According to LAK on r2SCAN geometries, a Zn atom (bonded to 4 O; 2.25 Å from the defect) at interstitial H (charge +1; as a hydroxyl; nearest metals Zn at 2.2 Å, In at 2.4 Å, In at 2.6 Å, Ga at 2.6 Å and In at 2.9 Å) in amorphous In-Ga-Zn oxide (In:Ga:Zn = 3:1:1) (remark: such values missed their lab check; a learned potential made the glass) has a C_Q(⁶⁷Zn) of 21.8 MHz. According to HSE06 on r2SCAN geometries, a Zn atom (bonded to 4 O at 1.89 to 2.03 Å) in amorphous In-Ga-Zn oxide (In:Ga:Zn = 1:1:4) (defect-free, quenched sample 6) (remark: such values missed their lab check; a learned potential made the glass) has a C_Q(⁶⁷Zn) of -19.6 MHz. At the HSE06 on r2SCAN geometries level, a Zn atom (with a share of the trapped electrons; neighbours O at 1.98, 2.10 and 2.16 Å; nearest metal Zn at 2.37 Å; 3.68 Å from the defect) at interstitial H (charge -1; as a hydroxyl; nearest metals Ga at 2.3 Å, Zn at 2.4 Å, Ga at 2.6 Å, Ga at 2.7 Å and Zn at 2.8 Å) in amorphous Ga-Zn oxide (Ga:Zn = 1:2) (remark: such values missed their lab check; a learned potential made the glass; it may ionize in a larger cell; metals trap two of the electrons, and in HSE06 such forms are almost never as stable as charge +1) shows a C_Q(⁶⁷Zn) of -23.1 MHz and a η (EFG) of 0.58. According to HSE06 on r2SCAN geometries, a Zn atom (bonded to 4 O; 3.83 Å from the defect) at an O vacancy holding one H (charge -1; as H on metal; the missing O was bonded to 1 Ga and 3 Zn; nearest metals Ga at 1.7 Å, Zn at 1.8 Å, Zn at 2.3 Å, Zn at 2.6 Å and Zn at 3.1 Å) in Ga-Zn-O in the amorphous phase (Ga:Zn at. ratio 1:5) (remark: such values missed their lab check; a learned potential made the glass; it may ionize in a larger cell; metals trap two of the electrons, and in HSE06 such forms are almost never as stable as charge +1; the sign means little, as η is near 1) has a C_Q(⁶⁷Zn) of -22.4 MHz. According to HSE06 on r2SCAN geometries, a Zn atom (bonded to 4 O; to 5 O without the defect; 2.36 Å from the defect) at an O vacancy holding one H (charge +1; as H on metal; the missing O was bonded to 2 In and 2 Zn; nearest metals In at 1.9 Å, Zn at 2.0 Å, Zn at 2.4 Å, In at 2.6 Å and Ga at 3.5 Å) in a-InGaZnO (In:Ga:Zn = 5:1:3) (remark: such values missed their lab check; a learned potential made the glass) has a C_Q(⁶⁷Zn) of -19.7 MHz. At the HSE06 on r2SCAN geometries level, a Zn atom (bonded to 4 O at 1.91 to 2.04 Å) in Ga-Zn-O in the amorphous phase (Ga:Zn at. ratio 1:1) (melt-quench model no. 8, without defects) (remark: such values missed their lab check; a learned potential made the glass) shows a C_Q(⁶⁷Zn) of 21.7 MHz. At the LAK on r2SCAN geometries level, a Zn atom (bonded to 4 O; 2.91 Å from the defect) at interstitial H (charge +1; as a hydroxyl; nearest metals In at 2.5 Å, In at 2.6 Å, In at 2.7 Å, In at 2.8 Å and Zn at 2.9 Å) in In-Zn-O in the amorphous phase (In:Zn at. ratio 5:1) (remark: such values missed their lab check; a learned potential made the glass) shows a C_Q(⁶⁷Zn) of -23.2 MHz. At the r2SCAN level, a Zn atom (bonded to 4 O at 1.95 to 2.07 Å) in a-InGaZnO (In:Ga:Zn = 2:1:3) (melt-quench model no. 3, without defects) (remark: such values missed their lab check; a learned potential made the glass) shows a C_Q(⁶⁷Zn) of 24.4 MHz and a η (EFG) of 0.06. According to HSE06 on r2SCAN geometries, a Zn atom (neighbours O at 1.87, 1.92, 1.99 and 2.43 Å; nearest metal Zn at 2.60 Å; 2.4 Å from the defect) at interstitial H (charge +1; as a hydroxyl; nearest metals Zn at 2.4 Å, Zn at 2.4 Å, Zn at 2.5 Å, In at 2.7 Å and Zn at 2.7 Å) in In-Zn-O in the amorphous phase (In:Zn at. ratio 1:5) (remark: such values missed their lab check; a learned potential made the glass) has a C_Q(⁶⁷Zn) of 45.2 MHz and a η (EFG) of 0.32. At the HSE06 on r2SCAN geometries level, a Zn atom (bonded to 4 O; 3.42 Å from the defect) at interstitial H (charge -1; as H on metal; nearest metals Zn at 1.6 Å, In at 2.0 Å, Zn at 2.4 Å, Zn at 2.7 Å and Zn at 3.1 Å) in amorphous In-Zn oxide (In:Zn = 1:1) (remark: such values missed their lab check; a learned potential made the glass; usually not the lowest form at this charge; includes a lasting rearrangement of the glass; the sign means little, as η is near 1) shows a C_Q(⁶⁷Zn) of -14.7 MHz. According to LAK on r2SCAN geometries, a Zn atom (neighbours O at 2.00, 2.07, 2.15 and 2.34 Å; H at 1.64 Å; nearest metal In at 3.02 Å; 1.64 Å from the defect) at an O vacancy holding one H (charge -1; as H on metal; the missing O was bonded to 1 In and 3 Zn; nearest metals Zn at 1.7 Å, In at 1.8 Å, Zn at 2.2 Å, Zn at 2.5 Å and Zn at 3.5 Å) in a-InGaZnO (In:Ga:Zn = 1:1:2) (remark: such values missed their lab check; a learned potential made the glass; it may ionize in a larger cell; metals trap two of the electrons, and in HSE06 such forms are almost never as stable as charge +1) has a C_Q(⁶⁷Zn) of -18.7 MHz and a η (EFG) of 0.39. At the HSE06 on r2SCAN geometries level, a Zn atom (bonded to 4 O; 2.08 Å from the defect) at an O vacancy (charge 0; the missing O was bonded to 2 Ga and 1 Zn; nearest metals Ga at 1.5 Å, Ga at 1.7 Å, Zn at 2.1 Å, Ga at 3.2 Å and In at 3.5 Å) in a-InGaZnO (In:Ga:Zn = 10:1:1) (remark: such values missed their lab check; a learned potential made the glass; it may ionize in a larger cell) shows a C_Q(⁶⁷Zn) of 22.3 MHz.